Task: estimate the HSE06+D3(BJ) result for a sheet of Cl1 S1 V1 (C2/m, no. 12) (1 ML) (remark: doubtful: the cells may be in different spin or electronic states, so their differences needn't come from the stated change).
Answer: calculated bandgap 1.70 eV

Q: What does DFT-HSE06 give for the (10-10) surface of Cu11Al (P-62m) (11.4 Å film)?
A: The calculated bandgap is 0.00 eV.

Task: estimate the DFT (LDA) result for ordered Sn0.25Ge0.75SeS (P1, no. 1).
Answer: calculated bandgap 1.34 eV

Q: What does DFT-HSE06 give for a (0001)-oriented Hf3 In3 Zr1 surface (P63/m, no. 176) (12.5 Å slab)?
A: The calculated bandgap is 0.00 eV.

Task: estimate the BEEF-vdW result for a (11-20) film of Bi1 Fr1 Zn1 (~9 Å thick, outermost Bi replaced by P).
Answer: calculated bandgap 0.75 eV

Task: estimate the DFT (LDA) result for a (001)-oriented surface of avogadrite (KBF4) (Pnma, no. 62) (10.5 Å slab).
Answer: calculated bandgap 7.33 eV

Q: What does DFT-HSE06 give for a (11-20)-oriented Ba1 Ga1 Zn1 surface (P63/mmc, no. 194) (8.7 Å slab)?
A: The calculated bandgap is 0.00 eV.

Q: What does r2SCAN+SOC give for the (110) surface of TiPdZnAl (F-43m) (8.7 Å film)?
A: The calculated bandgap is 0.00 eV.

Q: What does DFT-PBEsol give for V2GaC (R-3m)?
A: The calculated bandgap is 0.00 eV.

Task: estimate the DFT-HSE06 result for a (110)-oriented Mo2 Ru1 V3 surface (P4/mmm, no. 123) (4.3 Å slab).
Answer: calculated bandgap 0.00 eV

Task: estimate the DFT-PBEsol result for a (10-11)-oriented Al6 Cu7 surface (R-3m, no. 166) (12.4 Å slab).
Answer: calculated bandgap 0.00 eV

Q: What does HSEsol give for La3Rh2In3 (P-62m)?
A: The calculated bandgap is 0.00 eV.

Task: estimate the r2SCAN+D3(BJ) result for ordered Zr0.75Ti0.25Se2 (P-3m1, no. 164).
Answer: calculated bandgap 0.27 eV

Task: estimate the DFT-HSE06 result for a (010)-oriented M'-type YbTaO4 surface (10.7 Å slab) (remark: 4f levels left out).
Answer: calculated bandgap 5.76 eV

Task: estimate the DFT-HSE06 result for F6 Li1 Rb1 Sn1 (P312, no. 149).
Answer: calculated bandgap 8.01 eV

Task: estimate the DFT-HSE06 result for Au2 Lu2 Sn1 (P42/mnm, no. 136).
Answer: calculated bandgap 0.00 eV

Q: What does AM05 give for a (11-20)-oriented Pt1 Sr1 Zn1 surface (P63/mmc, no. 194) (6.5 Å slab)?
A: The calculated bandgap is 0.00 eV.

Task: estimate the DFT-HSE06 result for Cu1 Ni2 Ti1 (P4/mmm, no. 123).
Answer: calculated bandgap 0.00 eV

Q: What does DFT-r2SCAN give for the (010) surface of La5PAs4 (Immm) (12.2 Å film) (remark: doubtful: the gap is so narrow that the bands may be crossed or inverted)?
A: The calculated bandgap is 0.11 eV.

Q: What does HSEsol give for CaPt2Ga2 (I4/mmm)?
A: The calculated bandgap is 0.00 eV.

Q: What does BEEF-vdW give for the (110) surface of TiV2 (I4/mmm) (4.3 Å film)?
A: The calculated bandgap is 0.00 eV.

Task: estimate the DFT-HSE06 result for a (010)-oriented F5 In1 Ti1 surface (Imm2, no. 44) (13.4 Å slab).
Answer: calculated bandgap 1.91 eV

Task: estimate the DFT-HSE06 result for a (101)-oriented Ni2 Y1 Zn4 surface (I4/mmm, no. 139) (11.7 Å slab).
Answer: calculated bandgap 0.00 eV

Q: What does DFT-HSE06 give for a (0001) film of Co2 Ir2 Ru1 (≈10-Å-thick layer with the outermost Ir substituted by Cu, indices in the ordered crystal's lattice basis)?
A: The calculated bandgap is 0.00 eV.

Task: estimate the DFT-HSE06 result for a (110)-oriented Ba3 Ca2 Sr1 surface (P4/mmm, no. 123) (13.2 Å slab).
Answer: calculated bandgap 0.00 eV

Task: estimate the mBEEF result for ordered Hf0.6Ti0.4N (I4/mmm, no. 139).
Answer: calculated bandgap 0.00 eV

Task: estimate the HSE12 result for a sheet of ordered GeS1.5Se0.5.
Answer: calculated bandgap 1.08 eV

Q: What does DFT-PBEsol give for a (110)-oriented Au2 Ga4 Sr3 surface (C2/m, no. 12) (8.3 Å slab)?
A: The calculated bandgap is 0.00 eV.

Q: What does HSE06+D3 give for a sheet of Si1 Te3 Y1 (P-31m, no. 162) (number of layers: 2)?
A: The calculated bandgap is 1.59 eV.

Task: estimate the DFT-PBEsol result for a (001)-oriented Cd1 Pb2 S3 surface (Immm, no. 71) (18.2 Å slab).
Answer: calculated bandgap 0.47 eV

Task: estimate the HISS+SOC result for the (110) surface of Cs2KRhCl6 (Fm-3m) (7.4 Å film).
Answer: calculated bandgap 4.24 eV

Q: What does DFT-HSE06 give for Ir1 La3 Pt2 (C2/m, no. 12)?
A: The calculated bandgap is 0.00 eV.